CsCl-type LiMg was studied in DFT-PBEsol, where its electrical resistivity of a square nanowire 8 nm wide at 300 K equals 15.3 μΩ cm and its phonon-limited mass resistivity at 300 K equals 8.8 μΩ cm g/cm³.